Calculated properties

r2SCAN gives B2 nickel monoaluminide a mass per unit volume of 6.06 g/cm3, an energy relative to competing phases of -57 meV atom⁻¹, an E_coh per atom of 4.80 eV/atom and an electronic density of states at the Fermi level N(EF) of 0.39 per eV per atom. Measurements on NiAl (Pm-3m) find a density of 6.05 g/cm³.